1. MoBr3 adsorbed on Si-terminated tetragonal MoSi2(112): RPBE//rev-vdW-DF2 (remark: the same calculation in rev-vdW-DF2 missed its lab check on binding energies) adsorption free energy in the harmonic approximation at 200 °C and 10 Pa -2.19 eV, adsorption free energy in the harmonic approximation at 300 °C and 10 Pa -1.89 eV, adsorption free energy in the harmonic approximation at 400 °C and 10 Pa -1.60 eV
2. cyclo[CH2CH2CH2CHCH](ads) on RuAl(100), Al-terminated: rev-vdW-DF2 (remark: this method missed its lab check on binding energies) adsorption free energy in the harmonic approximation at 200 °C and 10 Pa 0.28 eV, adsorption free energy in the harmonic approximation at 300 °C and 10 Pa 0.56 eV, adsorption free energy in the harmonic approximation at 400 °C and 10 Pa 0.84 eV
3. Mo(CO)6/Mo(110) adsorption system: RPBE//rev-vdW-DF2 (remark: the same calculation in rev-vdW-DF2 missed its lab check on binding energies) adsorption free energy in the harmonic approximation at 200 °C and 10 Pa -0.62 eV, adsorption free energy in the harmonic approximation at 300 °C and 10 Pa -0.30 eV, adsorption free energy in the harmonic approximation at 400 °C and 10 Pa 0.02 eV
4. [CH3][N]1[SiH]2[N]([CH3])[C]12[CH3] adsorbed on Ir(111): rev-vdW-DF2 (remark: this method missed its lab check on binding energies; a pose with a barely broken bond is lower; some starts fell apart, so it may be short-lived) adsorption free energy in the harmonic approximation at 200 °C and 10 Pa -2.29 eV, adsorption free energy in the harmonic approximation at 300 °C and 10 Pa -1.94 eV, adsorption free energy in the harmonic approximation at 400 °C and 10 Pa -1.59 eV
5. HN(CH3)2/TiN(100) with mixed N/Ti termination: r2SCAN+rVV10//rev-vdW-DF2 (remark: the same calculation in rev-vdW-DF2 missed its lab check on binding energies) adsorption free energy in the harmonic approximation at 200 °C and 10 Pa 0.14 eV, adsorption free energy in the harmonic approximation at 300 °C and 10 Pa 0.40 eV, adsorption free energy in the harmonic approximation at 400 °C and 10 Pa 0.64 eV
6. WCl6 adsorbed on W(110): r2SCAN+rVV10//rev-vdW-DF2 (remark: the same calculation in rev-vdW-DF2 missed its lab check on binding energies; some starts fell apart, so it may be short-lived) adsorption free energy in the harmonic approximation at 200 °C and 10 Pa -2.59 eV, adsorption free energy in the harmonic approximation at 300 °C and 10 Pa -2.35 eV, adsorption free energy in the harmonic approximation at 400 °C and 10 Pa -2.12 eV
7. CH2CHI/Rh(111) adsorption system: optB88-vdW//rev-vdW-DF2 (remark: the same calculation in rev-vdW-DF2 missed its lab check on binding energies; some starts fell apart, so it may be short-lived) adsorption free energy in the harmonic approximation at 200 °C and 10 Pa -0.70 eV, adsorption free energy in the harmonic approximation at 300 °C and 10 Pa -0.43 eV, adsorption free energy in the harmonic approximation at 400 °C and 10 Pa -0.17 eV
8. C6H6 adsorbed on Al-terminated γ-TiAl(110): r2SCAN+rVV10//rev-vdW-DF2 (remark: the same calculation in rev-vdW-DF2 missed its lab check on binding energies; the slab's lower magnetic state isn't used) adsorption free energy in the harmonic approximation at 200 °C and 10 Pa 0.60 eV, adsorption free energy in the harmonic approximation at 300 °C and 10 Pa 0.81 eV, adsorption free energy in the harmonic approximation at 400 °C and 10 Pa 1.02 eV
9. CH3CHCH2/Co(0001) adsorption system: rev-vdW-DF2 (remark: this method missed its lab check on binding energies) adsorption free energy in the harmonic approximation at 200 °C and 10 Pa 0.13 eV, adsorption free energy in the harmonic approximation at 300 °C and 10 Pa 0.40 eV, adsorption free energy in the harmonic approximation at 400 °C and 10 Pa 0.66 eV
10. SiBr2Cl2 on Si-terminated tetragonal WSi2(112): rev-vdW-DF2 (remark: this method missed its lab check on binding energies) adsorption free energy in the harmonic approximation at 200 °C and 10 Pa 0.82 eV, adsorption free energy in the harmonic approximation at 300 °C and 10 Pa 1.08 eV, adsorption free energy in the harmonic approximation at 400 °C and 10 Pa 1.33 eV
11. Al(CH3CH(CH2)CH3)2(CH3) adsorbed on Al-terminated Al3Ti(110): r2SCAN+rVV10//rev-vdW-DF2 (remark: the same calculation in rev-vdW-DF2 missed its lab check on binding energies; some starts fell apart, so it may be short-lived) adsorption free energy in the harmonic approximation at 200 °C and 10 Pa 0.41 eV, adsorption free energy in the harmonic approximation at 300 °C and 10 Pa 0.72 eV, adsorption free energy in the harmonic approximation at 400 °C and 10 Pa 1.02 eV
12. SiClI3(ads) on HfSi(210) (Si-term., b < c < a): rev-vdW-DF2 (remark: this method missed its lab check on binding energies; an adsorbate has partly split; a pose with a barely broken bond is lower; some starts fell apart, so it may be short-lived) adsorption free energy in the harmonic approximation at 200 °C and 10 Pa -1.77 eV, adsorption free energy in the harmonic approximation at 300 °C and 10 Pa -1.51 eV, adsorption free energy in the harmonic approximation at 400 °C and 10 Pa -1.25 eV
13. (CH3)2NNH2 adsorbed on N-terminated ε-TaN(10-11): RPBE//rev-vdW-DF2 (remark: the same calculation in rev-vdW-DF2 missed its lab check on binding energies) adsorption free energy in the harmonic approximation at 200 °C and 10 Pa 0.50 eV, adsorption free energy in the harmonic approximation at 300 °C and 10 Pa 0.77 eV, adsorption free energy in the harmonic approximation at 400 °C and 10 Pa 1.04 eV
14. MeCpH adsorbed on Sc/Si-terminated ScSi(010) (axes c < a < b), MeCpH: 1-methylcyclopentadiene: rev-vdW-DF2 (remark: this method missed its lab check on binding energies) adsorption free energy in the harmonic approximation at 200 °C and 10 Pa -0.16 eV, adsorption free energy in the harmonic approximation at 300 °C and 10 Pa 0.12 eV, adsorption free energy in the harmonic approximation at 400 °C and 10 Pa 0.40 eV
15. Co(tmeda)Cl2 adsorbed on Co/Si-terminated CoSi(100), tmeda: tetramethylethylenediamine: optB88-vdW//rev-vdW-DF2 (remark: the same calculation in rev-vdW-DF2 missed its lab check on binding energies) adsorption free energy in the harmonic approximation at 200 °C and 10 Pa -1.95 eV, adsorption free energy in the harmonic approximation at 300 °C and 10 Pa -1.61 eV, adsorption free energy in the harmonic approximation at 400 °C and 10 Pa -1.27 eV
16. AlCl3/RhAl(110) with mixed Al/Rh termination: rev-vdW-DF2 (remark: this method missed its lab check on binding energies) adsorption free energy in the harmonic approximation at 200 °C and 10 Pa -0.69 eV, adsorption free energy in the harmonic approximation at 300 °C and 10 Pa -0.44 eV, adsorption free energy in the harmonic approximation at 400 °C and 10 Pa -0.20 eV